Calculated properties

DFT-HSE06 predicts that the N(O)-N(O) complex in A-lanthana (charge +2, spin 1, on the O site with 6 La at a mean 2.73 Å and the O site with 4 La at a mean 2.39 Å, about Cs symmetry, nucleus: La with 6 O at 2.31 to 2.86 Å and 1 N at 2.70 Å, 2.7 Å from the atom with the most spin, mean of 2 alike) (remark: the isotropic part lacks core polarization) has an isotropic ¹³⁹La hyperfine coupling a of 34.0 MHz and an axial ¹³⁹La hyperfine coupling b (A∥ = a + 2b) of 7.09 MHz. PBEsol on HSE06 geometries predicts that the C(O)-La(Al) complex in sapphire (aluminum oxide) (charge -1, spin 1/2, about C1 symmetry, nucleus: La with 7 O at 2.15 to 3.03 Å and 1 C at 2.32 Å, part of the defect, 2.32 Å from the atom with the most spin) (remark: the isotropic part lacks core polarization) has an isotropic ¹³⁹La hyperfine coupling a of 541 MHz and an axial ¹³⁹La hyperfine coupling b (A∥ = a + 2b) of 66.6 MHz.